Relaxed structures from a DFT study of Mo on Si's site at the C core of the basal 30° Shockley partial in SiC (P63mc)

They can include metastable forms and reference structures, such as a clean host or a free molecule. Learned potentials proposed many of the starting structures, and made any amorphous part.

The defect in the dipole's cell (C448MoSi447, charge -1, net moment 1 μB), relaxed in r2SCAN:
896
Lattice="19.1785 -20.1684 -0.681 18.2296 20.1684 0.7312 0 0 12.3107" pbc="T T T"
C 19.054 -2.833 0.148
Si 20.817 -2.199 0.126
C 10.147 -0.443 0.142
C 15.382 -0.328 0.061
Si 11.777 0.278 0.052
C 17.266 -17.956 0.198
Si 20.833 -17.331 0.205
C 20.898 -5.353 0.238
Si 19.105 -4.728 0.222
C 13.731 -2.854 0.248
C 24.433 -2.799 0.182
Si 15.48 -2.216 0.174
Si 26.208 -2.136 0.196
C 15.551 -15.434 0.288
C 20.884 -15.44 0.257
Si 19.112 -14.808 0.265
C 19.14 -12.912 0.293
C 24.499 -12.921 0.323
Si 15.584 -12.287 0.324
Si 20.925 -12.289 0.295
C 15.592 -10.403 0.322
C 20.932 -10.397 0.304
Si 17.368 -9.77 0.301
Si 22.714 -9.762 0.327
C 12.034 -7.892 0.349
C 17.361 -7.878 0.28
C 22.706 -7.86 0.319
Si 15.58 -7.257 0.292
Si 20.918 -7.243 0.282
C 15.56 -5.372 0.26
Si 13.776 -4.745 0.296
Si 24.473 -4.695 0.277
C 13.805 -12.904 0.363
C 10.258 -10.391 0.424
C 26.287 -10.399 0.391
Si 12.037 -9.772 0.371
Si 10.255 -7.278 0.409
Si 26.284 -7.21 0.395
C 10.252 -5.409 0.412
C 26.28 -5.298 0.36
Si 10.212 -2.252 0.367
Si 28.07 -9.765 0.458
C 28.066 -7.852 0.482
Si 8.481 -4.785 0.506
Si 29.894 -4.697 0.547
C 31.672 -5.348 0.601
C 8.478 -2.925 0.57
C 29.938 -2.8 0.606
C 3.213 -2.845 0.676
Si 4.993 -2.218 0.662
Si 31.752 -2.191 0.694
C 5.048 -0.324 0.777
C 31.877 -0.296 0.841
Si 3.311 0.314 0.794
Si 8.623 0.257 0.76
Si 35.417 0.322 0.844
Si 30.141 0.345 0.912
C 3.419 2.206 0.887
C 8.824 2.148 1.04
C 30.201 2.243 1.027
Si 7.042 2.798 0.964
Si 33.738 2.846 0.965
C 7.082 4.698 1.014
Si 5.3 5.343 0.977
Si 28.479 2.972 1.142
Si 10.702 5.315 1.148
Si 32.017 5.375 1.07
C 10.694 7.228 1.141
Si 7.111 7.864 1.051
C 28.49 4.827 1.163
Si 26.71 5.421 1.239
C 26.708 7.297 1.231
Si 12.475 7.859 1.214
Si 28.488 7.906 1.171
C 12.466 9.76 1.221
Si 24.926 10.4 1.227
C 24.928 12.279 1.222
C 24.999 2.253 1.314
C 12.5 4.692 1.267
C 23.183 4.753 1.32
Si 16.077 5.35 1.327
Si 21.405 5.373 1.34
C 16.053 7.248 1.285
C 21.384 7.265 1.309
Si 17.828 7.877 1.305
Si 23.154 7.897 1.284
C 17.818 9.766 1.295
C 23.149 9.776 1.266
Si 14.249 10.393 1.266
Si 19.596 10.4 1.294
C 14.253 12.294 1.286
C 19.602 12.292 1.303
Si 12.472 12.925 1.252
Si 17.827 12.916 1.312
Si 23.157 12.908 1.272
C 17.85 14.805 1.345
C 23.171 14.788 1.306
Si 16.08 15.439 1.344
Si 21.409 15.432 1.343
Si 25.074 0.353 1.435
C 14.346 2.192 1.418
C 19.709 2.216 1.423
Si 12.524 2.787 1.354
Si 17.919 2.837 1.421
Si 23.224 2.866 1.369
C 17.867 4.727 1.356
C 16.128 17.335 1.406
Si 17.919 17.965 1.425
C 23.345 -0.297 1.522
Si 19.806 0.321 1.525
C 17.995 19.86 1.505
C 18.058 -0.321 1.559
Si 14.453 0.295 1.586
C 19.926 -17.957 1.73
Si 18.164 -17.328 1.746
C 16.393 -2.845 1.712
C 21.732 -2.822 1.688
Si 18.148 -2.209 1.672
Si 23.501 -2.181 1.685
C 12.69 -0.348 1.669
C 18.213 -15.438 1.798
Si 16.445 -14.805 1.826
Si 21.79 -14.813 1.806
C 21.817 -12.913 1.834
Si 18.251 -12.289 1.836
C 18.26 -10.401 1.839
Si 20.039 -9.767 1.839
C 14.696 -7.882 1.841
C 20.031 -7.871 1.823
Si 18.247 -7.252 1.812
C 18.226 -5.364 1.772
C 23.582 -5.333 1.818
Si 16.44 -4.737 1.78
Si 21.783 -4.717 1.771
C 27.206 -2.72 1.816
Si 12.824 -2.227 1.788
C 16.47 -12.912 1.854
Si 12.924 -12.274 1.912
Si 23.606 -12.292 1.858
C 12.928 -10.399 1.902
C 23.609 -10.394 1.874
Si 14.703 -9.771 1.863
Si 25.393 -9.758 1.92
C 25.388 -7.845 1.924
Si 12.914 -7.264 1.875
Si 23.597 -7.229 1.862
C 12.898 -5.383 1.854
Si 11.117 -4.753 1.936
Si 27.19 -4.653 1.905
C 11.073 -2.85 1.944
Si 9.364 -9.773 1.97
C 9.362 -7.899 1.954
Si 7.587 -7.277 2.022
Si 28.965 -7.222 2.038
C 7.593 -5.407 2.05
C 28.975 -5.315 2.054
Si 5.835 -4.749 2.111
Si 7.646 -2.248 2.141
Si 29.05 -2.158 2.146
Si 32.58 -4.721 2.164
C 5.862 -2.858 2.178
C 32.629 -2.824 2.232
Si 2.343 -2.207 2.227
Si 34.429 -2.2 2.272
C 7.743 -0.355 2.297
C 2.406 -0.312 2.311
Si 0.659 0.32 2.328
Si 5.985 0.291 2.322
Si 27.634 0.551 2.347
C 34.516 -0.305 2.372
Si 32.759 0.33 2.406
Si 4.336 2.824 2.447
C 29.272 -0.292 2.457
C 6.108 2.184 2.469
C 32.843 2.22 2.499
C 4.388 4.719 2.5
Si 9.771 2.733 2.644
Si 31.091 2.862 2.568
C 9.792 4.657 2.648
C 31.124 4.75 2.615
Si 8 5.313 2.576
C 8.008 7.228 2.596
C 27.619 2.369 2.705
Si 29.37 5.419 2.693
C 29.377 7.295 2.701
Si 9.793 7.856 2.666
C 9.786 9.762 2.688
Si 25.852 2.919 2.823
C 25.827 4.791 2.797
Si 13.397 5.332 2.803
Si 24.054 5.397 2.843
C 13.378 7.236 2.767
C 24.043 7.281 2.82
Si 15.155 7.868 2.813
Si 20.493 7.885 2.846
Si 25.817 7.904 2.776
C 15.144 9.762 2.81
C 20.485 9.77 2.831
C 25.815 9.776 2.757
Si 11.569 10.396 2.751
Si 16.925 10.396 2.832
Si 22.262 10.403 2.811
C 11.569 12.304 2.777
C 16.931 12.292 2.846
C 22.266 12.289 2.814
Si 15.152 12.917 2.835
Si 20.495 12.916 2.843
C 11.604 2.138 2.893
C 22.359 2.23 2.926
Si 15.242 2.824 2.943
Si 20.579 2.848 2.947
C 15.195 4.716 2.867
C 20.529 4.737 2.891
Si 18.746 5.362 2.887
C 18.722 7.256 2.85
C 15.176 14.809 2.867
C 20.514 14.801 2.876
Si 18.747 15.437 2.894
C 26.054 -0.246 2.989
Si 22.448 0.336 3.04
C 17.044 2.208 2.969
C 18.789 17.33 2.954
C 15.419 -0.334 3.113
C 20.704 -0.311 3.082
Si 17.157 0.311 3.077
C 19.054 -2.834 3.225
Si 15.495 -2.222 3.24
Si 20.816 -2.198 3.204
C 17.266 -17.955 3.275
Si 20.832 -17.332 3.283
C 20.884 -15.44 3.335
Si 19.112 -14.808 3.342
C 15.567 -5.378 3.335
C 20.898 -5.353 3.317
Si 19.106 -4.729 3.299
C 13.752 -2.871 3.309
C 24.448 -2.786 3.259
Si 26.236 -2.117 3.28
Si 11.785 0.246 3.258
C 15.551 -15.434 3.365
C 13.806 -12.904 3.44
C 19.14 -12.913 3.371
C 24.499 -12.921 3.4
Si 15.585 -12.288 3.4
Si 20.925 -12.289 3.373
C 15.593 -10.405 3.397
C 20.932 -10.397 3.382
Si 12.037 -9.775 3.447
Si 17.37 -9.772 3.378
Si 22.714 -9.763 3.405
C 12.034 -7.896 3.425
C 17.364 -7.88 3.357
C 22.706 -7.861 3.397
Si 15.584 -7.261 3.369
Si 20.919 -7.244 3.361
C 26.282 -5.297 3.436
Si 13.786 -4.758 3.368
Si 24.479 -4.689 3.354
C 10.257 -10.393 3.501
C 26.288 -10.4 3.469
Si 28.07 -9.765 3.535
Si 10.251 -7.289 3.478
Si 26.285 -7.21 3.472
C 10.246 -5.424 3.481
C 28.066 -7.852 3.559
Si 8.476 -4.79 3.585
Si 29.893 -4.698 3.629
Si 10.229 -2.318 3.581
C 31.671 -5.348 3.679
C 8.471 -2.92 3.655
C 3.211 -2.845 3.749
C 29.934 -2.802 3.696
Si 4.991 -2.219 3.737
Si 31.746 -2.186 3.778
C 5.052 -0.325 3.83
C 31.857 -0.292 3.937
Si 3.312 0.313 3.858
Si 8.577 0.261 3.888
Si 35.417 0.322 3.922
Si 30.1 0.353 4.008
C 3.418 2.205 3.965
Si 7.032 2.801 4.046
Si 33.738 2.847 4.042
C 8.81 2.142 4.116
C 30.203 2.241 4.111
C 7.08 4.698 4.092
Si 5.299 5.343 4.055
Si 32.018 5.375 4.147
Si 7.112 7.861 4.128
C 10.214 -0.509 4.154
Si 28.474 2.928 4.229
C 28.485 4.803 4.244
Si 10.7 5.299 4.212
C 10.692 7.217 4.212
Si 28.487 7.906 4.248
C 12.506 4.691 4.332
Si 26.712 5.415 4.318
C 26.709 7.293 4.308
Si 12.474 7.856 4.289
C 12.465 9.758 4.299
C 23.149 9.775 4.344
Si 14.249 10.392 4.343
Si 24.925 10.399 4.304
C 24.926 12.277 4.299
Si 12.472 12.925 4.33
Si 23.157 12.909 4.348
C 24.999 2.262 4.388
Si 12.537 2.793 4.417
Si 23.225 2.866 4.444
C 17.868 4.727 4.433
C 23.182 4.754 4.397
Si 16.079 5.35 4.403
Si 21.404 5.373 4.418
C 16.054 7.248 4.363
C 21.384 7.265 4.387
Si 17.828 7.877 4.383
Si 23.153 7.897 4.361
C 17.818 9.766 4.372
Si 19.596 10.4 4.372
C 14.252 12.293 4.364
C 19.602 12.292 4.381
Si 17.827 12.916 4.39
C 17.85 14.805 4.423
C 23.171 14.79 4.379
Si 16.08 15.439 4.421
Si 21.408 15.432 4.419
Si 25.113 0.371 4.496
C 14.364 2.192 4.486
C 19.711 2.216 4.501
Si 17.922 2.837 4.498
C 16.128 17.334 4.483
Si 17.918 17.965 4.503
C 18.06 -0.32 4.638
C 23.364 -0.288 4.583
Si 14.544 0.294 4.637
Si 19.806 0.321 4.604
C 17.993 19.86 4.584
Si 18.151 -2.209 4.75
C 12.853 -0.372 4.709
C 19.928 -17.958 4.809
Si 18.165 -17.329 4.824
Si 21.784 -4.716 4.848
C 16.397 -2.847 4.79
C 21.735 -2.819 4.764
Si 23.505 -2.173 4.758
C 18.213 -15.439 4.876
Si 16.445 -14.805 4.904
Si 21.79 -14.812 4.885
C 16.47 -12.913 4.932
C 21.817 -12.913 4.912
Si 18.251 -12.29 4.914
Si 23.607 -12.295 4.937
C 18.26 -10.402 4.917
Si 14.708 -9.779 4.941
Si 20.039 -9.768 4.917
C 14.708 -7.897 4.918
C 20.031 -7.872 4.901
Si 18.248 -7.253 4.89
Si 23.598 -7.23 4.938
C 12.932 -5.427 4.929
C 18.228 -5.366 4.85
C 23.583 -5.334 4.893
Si 16.442 -4.74 4.857
C 27.197 -2.73 4.897
Si 12.878 -2.267 4.854
Si 12.924 -12.275 4.989
C 12.93 -10.4 4.979
C 23.61 -10.395 4.952
Si 9.364 -9.776 5.048
Si 25.394 -9.759 4.997
C 9.362 -7.902 5.031
C 25.388 -7.845 5.001
Si 12.931 -7.29 4.952
Si 11.156 -4.844 5.001
Si 27.188 -4.656 4.983
C 11.173 -3.017 4.995
Si 7.587 -7.28 5.099
Si 28.964 -7.223 5.116
C 7.588 -5.411 5.126
C 28.972 -5.319 5.133
Si 5.829 -4.755 5.189
Si 32.582 -4.722 5.241
Si 7.606 -2.25 5.213
Si 29.021 -2.147 5.225
C 5.841 -2.871 5.255
C 32.634 -2.827 5.307
Si 2.347 -2.207 5.305
Si 34.431 -2.2 5.349
C 7.612 -0.361 5.331
C 2.417 -0.312 5.387
C 34.522 -0.305 5.447
Si 0.664 0.318 5.405
Si 5.924 0.296 5.401
C 29.16 -0.262 5.518
Si 32.771 0.332 5.475
C 6.099 2.187 5.549
Si 4.333 2.828 5.527
C 32.846 2.222 5.577
Si 31.095 2.864 5.642
C 4.387 4.721 5.578
Si 9.799 2.731 5.71
C 9.8 4.653 5.72
C 31.126 4.752 5.692
Si 8.005 5.307 5.652
C 8.009 7.223 5.673
Si 9.794 7.851 5.74
C 27.591 2.373 5.778
Si 29.371 5.421 5.763
C 13.377 7.235 5.842
C 29.377 7.296 5.776
C 9.787 9.759 5.764
C 25.814 9.775 5.835
Si 11.569 10.395 5.828
C 10.253 -0.526 5.921
C 11.648 2.153 5.949
Si 25.837 2.929 5.898
C 15.195 4.717 5.944
C 25.821 4.797 5.876
Si 13.397 5.33 5.879
Si 24.05 5.4 5.921
C 18.722 7.256 5.928
C 24.041 7.283 5.898
Si 15.155 7.867 5.891
Si 20.494 7.885 5.924
Si 25.817 7.903 5.853
C 15.144 9.761 5.888
C 20.486 9.77 5.909
Si 16.925 10.395 5.909
Si 22.262 10.403 5.888
C 11.569 12.303 5.854
C 16.931 12.292 5.924
C 22.266 12.29 5.89
Si 15.152 12.916 5.912
Si 20.495 12.916 5.92
C 15.177 14.808 5.945
C 25.947 -0.284 6.045
C 17.048 2.208 6.047
C 22.363 2.23 6.005
Si 15.246 2.825 6.018
Si 20.581 2.848 6.026
C 20.53 4.736 5.969
Si 18.747 5.361 5.965
C 20.514 14.801 5.953
Si 18.748 15.437 5.971
C 18.79 17.331 6.031
Si 22.459 0.336 6.111
Si 27.589 0.555 6.142
C 15.434 -0.333 6.202
C 20.711 -0.31 6.16
Si 11.888 0.257 6.163
Si 17.167 0.312 6.164
C 19.055 -2.833 6.304
C 24.432 -2.799 6.338
Si 15.506 -2.222 6.323
Si 20.819 -2.198 6.282
C 17.266 -17.956 6.354
Si 20.835 -17.333 6.362
C 15.551 -15.434 6.443
C 20.886 -15.441 6.413
Si 19.113 -14.809 6.421
C 19.14 -12.913 6.449
C 17.366 -7.882 6.435
Si 15.587 -7.264 6.447
Si 20.919 -7.244 6.438
C 15.572 -5.381 6.414
C 20.898 -5.353 6.394
Si 13.792 -4.766 6.446
Si 19.106 -4.728 6.378
Si 24.473 -4.695 6.433
C 13.766 -2.877 6.394
Si 26.207 -2.136 6.351
C 13.805 -12.905 6.519
C 24.503 -12.927 6.478
Si 15.585 -12.289 6.48
Si 20.926 -12.29 6.452
C 15.594 -10.407 6.477
C 20.932 -10.398 6.46
C 26.288 -10.402 6.546
Si 12.038 -9.779 6.526
Si 17.37 -9.773 6.456
Si 22.714 -9.763 6.483
C 12.036 -7.902 6.503
C 22.707 -7.86 6.474
C 26.28 -5.298 6.515
Si 10.263 -2.34 6.477
C 10.257 -10.394 6.58
Si 28.071 -9.767 6.613
C 28.066 -7.853 6.637
Si 10.252 -7.3 6.56
Si 26.284 -7.21 6.551
C 10.249 -5.442 6.554
Si 8.483 -4.791 6.65
Si 29.894 -4.697 6.702
C 8.495 -2.92 6.696
C 31.672 -5.349 6.756
C 3.211 -2.847 6.829
C 29.938 -2.8 6.761
Si 4.992 -2.219 6.819
Si 31.752 -2.191 6.849
Si 8.657 0.221 6.809
C 5.048 -0.328 6.924
Si 3.315 0.311 6.946
C 31.877 -0.296 6.996
Si 35.416 0.322 7.001
C 3.422 2.204 7.046
Si 30.141 0.345 7.068
Si 7.058 2.777 7.119
Si 33.738 2.846 7.121
Si 5.307 5.334 7.133
C 8.854 2.109 7.176
C 30.201 2.243 7.182
C 7.094 4.683 7.168
Si 32.016 5.375 7.226
Si 7.113 7.859 7.206
Si 28.479 2.972 7.298
C 28.49 4.827 7.318
Si 10.703 5.301 7.288
C 10.693 7.218 7.288
Si 28.487 7.904 7.326
C 12.507 4.694 7.41
Si 26.709 5.42 7.395
C 16.053 7.248 7.441
C 26.708 7.296 7.386
Si 12.474 7.855 7.366
Si 23.153 7.897 7.439
C 12.465 9.757 7.376
C 23.149 9.775 7.422
Si 14.249 10.392 7.421
Si 19.596 10.399 7.45
Si 24.926 10.399 7.382
C 14.252 12.293 7.441
C 24.928 12.278 7.378
Si 12.472 12.925 7.408
Si 23.157 12.908 7.426
C 24.999 2.253 7.47
Si 12.545 2.798 7.489
Si 23.224 2.865 7.525
C 17.867 4.727 7.512
C 23.182 4.753 7.476
Si 16.077 5.35 7.482
Si 21.404 5.373 7.497
C 21.384 7.264 7.465
Si 17.828 7.877 7.461
C 17.818 9.766 7.45
C 19.602 12.292 7.458
Si 17.827 12.916 7.468
C 17.85 14.805 7.5
C 23.17 14.787 7.459
Si 16.079 15.439 7.499
Si 21.408 15.431 7.498
Si 25.073 0.353 7.591
C 14.363 2.193 7.561
C 19.71 2.217 7.579
Si 17.92 2.837 7.577
C 16.128 17.334 7.562
Si 17.918 17.964 7.581
C 12.779 -0.36 7.742
C 18.062 -0.32 7.722
C 23.344 -0.297 7.679
Si 14.511 0.297 7.703
Si 19.808 0.321 7.685
C 17.993 19.859 7.662
C 21.731 -2.822 7.845
Si 18.151 -2.208 7.831
Si 23.501 -2.181 7.841
C 19.927 -17.959 7.886
Si 18.165 -17.329 7.901
C 18.228 -5.365 7.929
Si 16.442 -4.738 7.937
Si 21.782 -4.717 7.927
C 16.397 -2.845 7.873
Si 12.854 -2.25 7.916
C 18.214 -15.439 7.954
Si 16.446 -14.805 7.982
Si 21.795 -14.817 7.961
C 16.471 -12.913 8.011
C 21.819 -12.916 7.989
Si 18.252 -12.29 7.992
Si 23.608 -12.295 8.013
C 18.26 -10.402 7.995
C 23.61 -10.396 8.029
Si 14.706 -9.776 8.019
Si 20.039 -9.768 7.995
C 14.703 -7.89 7.995
C 20.031 -7.872 7.979
Si 12.924 -7.279 8.029
Si 18.248 -7.252 7.968
Si 23.597 -7.23 8.018
C 12.917 -5.406 8.005
C 23.582 -5.333 7.974
C 11.126 -2.939 8.024
C 27.206 -2.72 7.971
Si 12.924 -12.276 8.068
C 12.929 -10.4 8.059
Si 9.364 -9.775 8.128
Si 25.394 -9.759 8.074
C 9.363 -7.901 8.113
C 25.388 -7.846 8.079
Si 11.139 -4.807 8.059
Si 27.19 -4.653 8.06
Si 7.59 -7.276 8.177
Si 28.965 -7.222 8.193
C 7.596 -5.404 8.201
C 28.975 -5.316 8.209
Si 5.834 -4.753 8.264
Si 32.58 -4.721 8.319
C 5.862 -2.871 8.327
Si 7.646 -2.249 8.268
Si 29.05 -2.158 8.301
C 7.744 -0.394 8.33
C 32.629 -2.824 8.387
Si 2.345 -2.209 8.381
Si 34.429 -2.2 8.428
C 2.41 -0.314 8.464
C 34.515 -0.305 8.528
Si 0.663 0.318 8.483
Si 6.031 0.277 8.459
Si 27.634 0.551 8.503
C 29.272 -0.292 8.612
Si 32.759 0.33 8.562
C 6.131 2.174 8.625
Si 4.352 2.816 8.603
C 32.842 2.22 8.655
Si 31.091 2.862 8.723
C 4.396 4.713 8.656
Si 8.007 5.305 8.731
Si 9.805 2.729 8.787
C 9.803 4.657 8.795
C 31.124 4.75 8.771
Si 29.369 5.419 8.849
C 8.009 7.223 8.751
Si 9.794 7.851 8.818
C 9.787 9.759 8.841
C 27.619 2.369 8.86
C 13.376 7.235 8.921
C 29.376 7.295 8.858
Si 25.817 7.904 8.932
C 25.815 9.776 8.913
Si 11.569 10.394 8.906
C 11.569 12.303 8.932
C 11.649 2.16 9.023
Si 25.852 2.919 8.979
C 15.192 4.716 9.022
C 20.528 4.737 9.047
C 25.827 4.791 8.952
Si 13.395 5.332 8.959
Si 18.745 5.361 9.044
Si 24.054 5.397 8.999
C 18.721 7.256 9.006
C 24.043 7.281 8.976
Si 15.154 7.867 8.969
Si 20.493 7.885 9.002
C 15.144 9.761 8.965
C 20.485 9.77 8.987
Si 16.925 10.395 8.987
Si 22.262 10.402 8.966
C 16.931 12.292 9.002
C 22.266 12.288 8.968
Si 15.152 12.917 8.99
Si 20.495 12.915 8.998
C 15.176 14.809 9.022
C 20.514 14.8 9.031
Si 18.748 15.436 9.049
C 26.054 -0.246 9.144
C 17.042 2.207 9.126
C 22.358 2.23 9.083
Si 15.241 2.824 9.099
Si 20.578 2.848 9.105
C 18.79 17.33 9.109
C 20.702 -0.311 9.243
Si 11.899 0.279 9.249
Si 17.147 0.311 9.24
Si 22.447 0.336 9.198
C 15.4 -0.329 9.277
C 17.266 -17.956 9.43
Si 20.837 -17.334 9.437
C 19.052 -2.833 9.386
C 24.449 -2.786 9.414
Si 15.488 -2.218 9.399
Si 20.815 -2.198 9.363
Si 26.236 -2.117 9.435
C 10.367 -0.615 9.415
C 15.551 -15.434 9.52
C 20.887 -15.442 9.49
Si 19.114 -14.81 9.497
C 19.141 -12.913 9.526
Si 20.926 -12.29 9.528
C 20.932 -10.398 9.538
Si 17.369 -9.771 9.534
C 17.363 -7.879 9.513
Si 15.583 -7.259 9.525
Si 20.918 -7.244 9.516
C 15.564 -5.375 9.491
C 20.897 -5.353 9.473
Si 13.78 -4.754 9.526
Si 19.104 -4.728 9.457
Si 24.479 -4.689 9.51
C 13.739 -2.861 9.469
C 13.806 -12.904 9.596
C 24.501 -12.923 9.555
Si 15.585 -12.288 9.557
C 15.593 -10.405 9.554
C 26.288 -10.4 9.623
Si 12.037 -9.773 9.604
Si 22.714 -9.763 9.56
C 12.035 -7.894 9.581
C 22.706 -7.861 9.552
Si 10.254 -7.281 9.636
Si 26.285 -7.21 9.627
C 10.255 -5.41 9.634
C 26.282 -5.298 9.591
Si 10.277 -2.399 9.617
C 10.257 -10.391 9.658
Si 28.071 -9.766 9.69
C 28.067 -7.852 9.714
Si 8.477 -4.784 9.737
C 31.671 -5.349 9.834
Si 29.893 -4.698 9.784
C 8.482 -2.903 9.798
C 3.215 -2.846 9.903
C 29.934 -2.802 9.851
Si 5 -2.224 9.886
Si 31.746 -2.186 9.934
C 5.071 -0.331 9.97
Si 3.326 0.309 10.006
C 31.857 -0.292 10.092
Si 35.419 0.322 10.078
C 3.426 2.201 10.118
Mo 8.908 0.183 10.188
Si 30.1 0.353 10.163
Si 7.058 2.787 10.2
Si 33.738 2.846 10.198
Si 5.305 5.339 10.211
C 8.886 2.237 10.319
C 30.203 2.241 10.266
C 7.089 4.695 10.25
Si 32.018 5.375 10.303
Si 7.112 7.861 10.283
Si 28.474 2.929 10.384
C 28.485 4.803 10.4
Si 10.7 5.304 10.373
C 10.691 7.22 10.367
Si 12.473 7.856 10.445
Si 28.487 7.907 10.404
C 24.999 2.262 10.544
C 12.503 4.696 10.491
Si 26.712 5.416 10.473
C 16.052 7.247 10.519
C 21.384 7.265 10.542
C 26.709 7.294 10.464
Si 17.827 7.876 10.539
Si 23.154 7.897 10.517
C 12.465 9.758 10.454
C 17.817 9.766 10.528
C 23.149 9.776 10.499
Si 14.248 10.392 10.498
Si 19.596 10.399 10.527
Si 24.927 10.401 10.46
C 14.252 12.293 10.519
C 19.602 12.292 10.536
C 24.929 12.28 10.455
Si 12.472 12.925 10.485
Si 17.827 12.916 10.546
Si 23.158 12.907 10.503
C 23.171 14.785 10.534
C 14.355 2.196 10.644
Si 12.535 2.8 10.58
Si 23.225 2.867 10.6
C 17.865 4.726 10.59
C 23.182 4.754 10.553
Si 16.074 5.349 10.561
Si 21.404 5.374 10.573
C 17.85 14.805 10.578
Si 16.08 15.439 10.577
Si 21.41 15.431 10.574
C 16.129 17.334 10.639
C 23.364 -0.288 10.739
Si 25.113 0.37 10.651
C 19.706 2.216 10.658
Si 17.915 2.836 10.656
Si 17.92 17.964 10.658
C 17.996 19.859 10.739
C 18.044 -0.319 10.801
Si 14.49 0.299 10.804
Si 19.797 0.32 10.763
C 21.735 -2.819 10.919
Si 18.141 -2.208 10.909
Si 23.506 -2.173 10.914
C 12.763 -0.342 10.864
C 19.929 -17.959 10.962
Si 18.166 -17.329 10.978
C 18.214 -15.439 11.031
Si 21.791 -14.813 11.039
Si 18.245 -7.251 11.046
C 18.222 -5.363 11.007
C 23.583 -5.334 11.048
Si 16.435 -4.735 11.016
Si 21.784 -4.716 11.003
C 16.383 -2.841 10.951
Si 12.844 -2.233 11.01
Si 16.446 -14.805 11.06
C 16.47 -12.912 11.088
C 21.817 -12.913 11.067
Si 12.924 -12.273 11.145
Si 18.252 -12.289 11.069
Si 23.606 -12.293 11.091
C 12.929 -10.397 11.136
C 18.259 -10.401 11.073
C 23.61 -10.394 11.107
Si 14.705 -9.773 11.097
Si 20.038 -9.767 11.072
C 14.702 -7.889 11.073
C 20.03 -7.871 11.057
Si 12.924 -7.275 11.108
Si 23.598 -7.229 11.094
C 12.918 -5.404 11.087
Si 27.188 -4.657 11.139
C 27.197 -2.73 11.052
Si 9.366 -9.768 11.205
Si 25.394 -9.758 11.152
C 9.366 -7.89 11.19
C 25.388 -7.845 11.156
Si 11.143 -4.8 11.167
C 11.134 -2.949 11.162
Si 7.589 -7.274 11.255
Si 28.965 -7.224 11.271
C 7.592 -5.404 11.282
C 28.972 -5.319 11.288
Si 5.826 -4.76 11.343
Si 32.582 -4.722 11.396
C 5.836 -2.883 11.408
Si 7.602 -2.272 11.398
Si 29.021 -2.147 11.38
C 32.634 -2.827 11.463
Si 2.352 -2.208 11.458
Si 34.431 -2.2 11.504
C 2.426 -0.313 11.539
Si 5.922 0.291 11.545
C 7.566 -0.434 11.622
C 34.523 -0.305 11.602
Si 0.669 0.318 11.559
Si 32.771 0.331 11.631
C 29.161 -0.262 11.673
C 6.106 2.184 11.699
C 32.846 2.221 11.732
Si 4.338 2.827 11.679
C 4.388 4.721 11.733
Si 31.095 2.864 11.797
C 31.126 4.752 11.847
Si 8.004 5.318 11.813
C 8.007 7.231 11.83
C 27.591 2.373 11.933
Si 9.811 2.782 11.907
C 9.804 4.691 11.898
Si 29.371 5.422 11.918
C 29.377 7.296 11.932
Si 9.794 7.853 11.898
C 9.787 9.761 11.92
C 25.822 4.798 12.032
Si 13.391 5.329 12.041
C 13.374 7.234 12.001
Si 15.153 7.867 12.047
Si 25.818 7.905 12.008
C 15.144 9.761 12.043
C 25.817 9.779 11.99
Si 11.57 10.396 11.984
Si 22.262 10.403 12.044
C 11.569 12.304 12.01
C 22.267 12.29 12.046
C 11.634 2.178 12.117
Si 25.837 2.929 12.054
C 15.19 4.715 12.103
C 20.529 4.736 12.124
Si 18.746 5.361 12.121
Si 24.051 5.401 12.076
C 18.722 7.256 12.083
C 24.042 7.284 12.053
Si 20.494 7.885 12.079
C 20.486 9.77 12.064
Si 16.925 10.395 12.065
C 16.931 12.292 12.079
Si 15.153 12.917 12.068
Si 20.495 12.916 12.076
C 15.177 14.808 12.1
C 20.515 14.801 12.109
Si 18.749 15.437 12.127
C 25.948 -0.284 12.2
C 17.036 2.207 12.206
C 22.362 2.23 12.16
Si 15.233 2.822 12.181
Si 20.579 2.848 12.181
C 18.793 17.331 12.186
C 20.71 -0.311 12.314
Si 17.135 0.311 12.325
Si 22.458 0.336 12.265
Si 27.589 0.555 12.297
